DFT results

- Mg2Zn3STe4 (R3m): DFT-LDA Debye temperature from elastic wave velocities 221.9 K
- TaTi3C4 (Cmmm, orthorhombic), neutral C interstitial (C_i), 32-atom host supercell: r2SCAN meta-GGA (remark: doubtful: the result may have an error that comes from the set-up or the analysis) maximum host-atom displacement 1.586 Å
- NbPt12Al3 (P4/mmm, tetragonal), Cd at the Al position (Cd_Al) (site 2 of 2), substitution level 1/6: HISS electronic density of states near the Fermi level (within about 0.4 eV) 0.374 states/eV per atom
- (11-20) Hf2ZnN surface (R-3m, rhombohedral), film 4.8 angstroms in thickness: HSE06 hybrid DFT work function Φ 3.7 eV